- Zr$_4$CoIr (space group I422, tetragonal): r2SCAN density of states within about 0.4 eV of the Fermi level 1.040 states/eV per atom
- TaOF$_2$ (space group P4/mmm, tetragonal): HSE06 density of states within about 0.4 eV of the Fermi level 0.340 states/eV per atom
- ZrNbAl (space group P4/nmm, tetragonal): SCAN density of states within about 0.4 eV of the Fermi level 0.842 states/eV per atom
- rutile tungsten dioxide: WC density of states within about 0.4 eV of the Fermi level 0.305 states/eV per atom
- SnAu (space group P6/mmm), 1 + 1 superlattice: r2SCAN density of states within about 0.4 eV of the Fermi level 0.494 states/eV per atom
- D019 WIr$_3$: LDA density of states within about 0.4 eV of the Fermi level 0.574 states/eV per atom
- AgInSeS (space group Pm, monoclinic), 1/1 superlattice: r2SCAN density of states within about 0.4 eV of the Fermi level 0.155 states/eV per atom
- NbVMo$_2$B$_4$ (space group Amm2, orthorhombic): r2SCAN density of states within about 0.4 eV of the Fermi level 0.403 states/eV per atom
- GdInAl$_2$ (space group P4/mmm, tetragonal): r2SCAN density of states within about 0.4 eV of the Fermi level 0.344 states/eV per atom, spin polarisation near the Fermi level -15.64 %, largest spin moment on one atom 6.840 μB
- La$_2$FeIrPd$_2$Sb$_4$ (space group P4mm, tetragonal), 1/1 superlattice: optB88-vdW density of states within about 0.4 eV of the Fermi level 0.643 states/eV per atom
- GePoTe (space group P21/m): r2SCAN+rVV10 density of states within about 0.4 eV of the Fermi level 0.402 states/eV per atom
- Sc4Te2SeS (space group R3m), 1 + 1 superlattice: r2SCAN density of states within about 0.4 eV of the Fermi level 0.411 states/eV per atom
- Hg$_4$SrBi$_2$ (space group R$\bar{3}$m, rhombohedral): MS-B86bl density of states within about 0.4 eV of the Fermi level 0.339 states/eV per atom
- YbNiPtAs$_2$ (space group Cmme, orthorhombic), 1/1 superlattice: HSE06 (remark: doubtful) density of states within about 0.4 eV of the Fermi level 0.329 states/eV per atom
- ZrTiMn$_2$Co$_2$ (space group P$\bar{4}$m2, tetragonal), 2/2 superlattice: PBEsol density of states within about 0.4 eV of the Fermi level 1.297 states/eV per atom, spin polarisation near the Fermi level -6.44 %, shear modulus (Hill average) 68.11 GPa, Young's modulus (Hill average) 182.9 GPa, largest spin moment on one atom 0.906 μB, Poisson's ratio (Hill average) 0.343
- Ta$_3$Nb$_3$Zn$_2$ (space group R32, rhombohedral), 1/1 superlattice: WC density of states within about 0.4 eV of the Fermi level 1.263 states/eV per atom
- Co$_2$PtPdCuSi (space group Pmm2, orthorhombic), 3/3 superlattice: PBEsol density of states within about 0.4 eV of the Fermi level 1.015 states/eV per atom, spin polarisation near the Fermi level -58.79 %, largest spin moment on one atom 1.914 μB
- TaNi (space group Pmma, orthorhombic): vdW-DF3-opt2 density of states within about 0.4 eV of the Fermi level 0.979 states/eV per atom
- CsCl-type ruthenium aluminide: PBEsol density of states within about 0.4 eV of the Fermi level 0.769 states/eV per atom
- AlB2-type vanadium diboride (space group P6/mmm, hexagonal): r2SCAN density of states within about 0.4 eV of the Fermi level 0.372 states/eV per atom
- HfRh$_2$AsP (space group P3m1, trigonal), 1/1 superlattice: PBEsol density of states within about 0.4 eV of the Fermi level 0.513 states/eV per atom
- AgHgAlGaO$_4$ (space group P$\bar{6}$m2, hexagonal), 2/2 superlattice: PBEsol density of states within about 0.4 eV of the Fermi level 0.300 states/eV per atom
- Heusler MnCo2Si (space group Fm-3m): LDA density of states within about 0.4 eV of the Fermi level 0.511 states/eV per atom, spin polarisation near the Fermi level 17.11 %, largest spin moment on one atom 2.851 μB, magnetocrystalline anisotropy (positive for an easy axis) 0.000 meV/atom, magnetocrystalline anisotropy per volume (positive for an easy axis) 0.000 MJ/m³, orbital moment of the most magnetic element 0.016 μB [experimental value: ordered moment = 3.57 μB (Heusler, for Mn); MnCo2Si (phase not stated): magnetic anisotropy constant = 0.009 MJ/m³ (cubic anisotropy, magnitude only, in-plane easy axis [110], (001) epitaxial annealed film, Brillouin light scattering)]
- LaNiCuSi2 (space group P4/nmm): OFR2 density of states within about 0.4 eV of the Fermi level 0.411 states/eV per atom